r2SCAN+rVV10 run on p(2×1)-O/Mo(110) (0.5 ML, threefold hollow), F atom (bonded to 3 Mo of the surface; one of 2 alike) of reacted ClF3 (split into Cl (on Mo) and 3 × F (on Mo)), coverage 0.89 per nm² (remark: other products may be lower) finished: min. F-Mo bond length (to surface) = 2.13 Å, d_max(F–Mo) to the surface = 2.32 Å, perpendicular height above the outermost heavy atom of the adsorbate-free substrate = 0.3 Å